{"compound": "missing oxygen atom in amorphous In-Ga oxide with an In-to-Ga atomic ratio of 1:2", "system": "realization no. 2 of the 180-atom cell", "method": "DD-PBE0", "remark": "a learned potential made the glass; not checked against measurements; corrected for the glass's own relaxation", "depth of the thermodynamic transition level ε(+2/0) below the CBM, using the most stable site for each charge [eV]": 0.49}
{"compound": "interstitial oxygen in amorphous indium gallium zinc oxide (In:Ga:Zn = 3:1:1)", "system": "site relaxing to a peroxide at q = 0, first O: d(O–In) = 2.19, 2.24 Å, second O: d(O–Zn) = 2.05 Å, d(O–In) = 2.21, 2.22 Å", "method": "HISS", "remark": "a learned potential made the glass; not checked against measurements, and a related check on crystals missed; a single hole may be bound too weakly; one site in one model", "Ec − ε(0/−) [eV]": 0.67, "Ec − ε(−/2−) [eV]": 1.40, "ε(0/−) − Ev [eV]": 2.45, "ε(−/2−) − Ev [eV]": 1.72}
{"compound": "nitrogen substituting for oxygen in amorphous indium gallium zinc oxide (In:Ga:Zn = 1:1:4)", "system": "first shell of the O site before the defect is introduced: Ga at 1.82 Å, Zn at 1.89 and 1.92 Å", "method": "HISS", "remark": "a learned potential made the glass; not checked against measurements, and a related check on crystals missed; one site in one model", "Ec − ε(+/−) [eV]": 1.26, "ε(+/−) − Ev [eV]": 2.05}
{"compound": "O vacancy in amorphous In–Ga–Zn–O with a cation ratio In:Ga:Zn of 1:4:1", "system": "realization no. 2 of the 174-atom cell", "method": "DFT (r2SCAN)", "remark": "a learned potential made the glass; not checked against measurements; the RPA puts such levels lower in energy", "depth of the thermodynamic transition level ε(+2/0) below the CBM, using the most stable site for each charge [eV]": -0.09}
{"compound": "nitrogen substituting for oxygen in amorphous indium gallium zinc oxide (In:Ga:Zn = 3:2:1)", "system": "mean value over the sites", "method": "HISS", "remark": "a learned potential made the glass; not checked against measurements, and a related check on crystals missed; a single hole may be bound too weakly", "Ec − ε(+/0) [eV]": 1.38, "Ec − ε(0/−) [eV]": 1.18, "ε(+/0) − Ev [eV]": 1.97, "ε(0/−) − Ev [eV]": 2.18}
{"compound": "self-trapped holes (a peroxide at charge +2) in amorphous In-Ga-Zn oxide (In:Ga:Zn = 1:1:2)", "system": "on atoms within a few Å of an O site at the top of the valence band, originally bonded to Ga at 1.84 Å, Zn at 1.91 Å, Zn at 1.97 Å", "method": "DFT (r2SCAN)", "remark": "a learned potential made the glass; not checked against measurements, and a related check on crystals missed; one site in one model; the holes would rather be in the valence band", "Ec − ε(2+/0) [eV]": 1.56, "ε(2+/0) − Ev [eV]": -0.27}
{"compound": "nitrogen substituting for oxygen in amorphous indium gallium zinc oxide (In:Ga:Zn = 2:1:2)", "system": "first shell of the O site before the defect is introduced: Ga at 1.90 Å, In at 2.04 and 2.11 Å", "method": "DFT (r2SCAN)", "remark": "a learned potential made the glass; not checked against measurements, and a related check on crystals missed; the RPA puts such levels lower in energy; one site in one model", "Ec − ε(+/−) [eV]": 0.75}
{"compound": "oxygen interstitial in a-InGaZnO4", "system": "incorporated as peroxide when the defect charge is 0, one O forming bonds of 1.95 and 2.16 Å to Ga, the other of 1.99 Å to Zn and 2.03 Å to Ga", "method": "DD-PBE0", "remark": "a learned potential made the glass; not checked against measurements, and a related check on crystals missed; a single hole may be bound too weakly; one site in one model; includes a lasting rearrangement of the glass", "Ec − ε(0/−) [eV]": 0.19, "Ec − ε(−/2−) [eV]": 1.66, "ε(0/−) − Ev [eV]": 3.41, "ε(−/2−) − Ev [eV]": 1.94}
{"compound": "chlorine substituting for oxygen in amorphous indium gallium oxide with In:Ga = 3:1", "system": "mean value over the sites", "method": "DFT (r2SCAN)", "remark": "a learned potential made the glass; not checked against measurements; some sites trap no further electrons; some of its traps are shallow in r2SCAN, and may ionise in a larger cell", "Ec − ε(+/−) [eV]": -0.95}
{"compound": "interstitial hydrogen in amorphous indium gallium zinc oxide (In:Ga:Zn = 1:3:6)", "system": "realization no. 5 of the 154-atom cell", "method": "hybrid DFT (HSE06)", "remark": "a learned potential made the glass; not checked against measurements; the RPA puts such levels lower in energy", "thermodynamic transition level (+1/-1) below EC (most favorable site per charge state, only hydride configurations at q = -1) [eV]": -0.69, "depth of the thermodynamic transition level ε(+1/-1) below the CBM, using the most stable site for each charge [eV]": -0.60}
{"compound": "N on O's site in amorphous In2O3", "system": "at an O site originally bonded to In at 2.02 Å, In at 2.10 Å, In at 2.16 Å", "method": "HSE06 (relaxed in HSE06)", "remark": "a learned potential made the glass; not checked against measurements, and a related check on crystals missed; one site in one model", "Ec − ε(+/0) [eV]": 0.49, "Ec − ε(0/−) [eV]": -0.08, "ε(+/−) − Ev [eV]": 2.01, "ε(+/0) − Ev [eV]": 1.73, "ε(0/−) − Ev [eV]": 2.30}
{"compound": "nitrogen substituting for oxygen in amorphous indium gallium zinc oxide (In:Ga:Zn = 1:3:2)", "system": "O site, d(Ga–O) = 1.86, 1.89 Å and d(In–O) = 2.19 Å in the defect-free cell", "method": "DFT (r2SCAN)", "remark": "a learned potential made the glass; not checked against measurements, and a related check on crystals missed; the RPA puts such levels lower in energy; one site in one model; includes a lasting rearrangement of the glass", "Ec − ε(+/−) [eV]": 1.04}
{"compound": "interstitial oxygen in amorphous indium gallium zinc oxide (In:Ga:Zn = 4:1:1)", "system": "at a site where it rests at charge 0 as a peroxide ion, with O bonded to Ga at 1.94 Å, Zn at 2.11 Å, In at 2.47 Å, and O bonded to In at 2.25 Å, In at 2.29 Å", "method": "DFT (r2SCAN)", "remark": "a learned potential made the glass; not checked against measurements, and a related check on crystals missed; the RPA puts such levels lower in energy; one site in one model", "Ec − ε(0/2−) [eV]": 0.54}
{"compound": "self-trapped holes (a peroxide at charge +2) in amorphous In-Ga-Zn oxide (In:Ga:Zn = 10:1:1)", "system": "on atoms within a few Å of an O site at the top of the valence band, originally bonded to Zn at 1.99 Å, In at 2.00 Å, In at 2.05 Å", "method": "HISS", "remark": "a learned potential made the glass; not checked against measurements, and a related check on crystals missed; a single hole may be bound too weakly; one site in one model; a lower form of another sort isn't counted", "Ec − ε(+/0) [eV]": 2.11, "ε(+/0) − Ev [eV]": 0.89}
{"compound": "O vacancy in amorphous In–Ga–Zn–O with a cation ratio In:Ga:Zn of 1:2:1", "system": "realization no. 4 of the 171-atom cell", "method": "hybrid DFT (HSE06)", "remark": "a learned potential made the glass; not checked against measurements; the RPA puts such levels lower in energy", "depth of the thermodynamic transition level ε(+2/0) below the CBM, using the most stable site for each charge [eV]": -0.31}
{"compound": "fluorine substituting for oxygen in amorphous indium gallium oxide with In:Ga = 1:5", "system": "mean value over the sites", "method": "HSE06 (relaxed in HSE06)", "remark": "a learned potential made the glass; not checked against measurements; some of its traps are shallow in r2SCAN, and may ionise in a larger cell", "Ec − ε(+/−) [eV]": -0.35}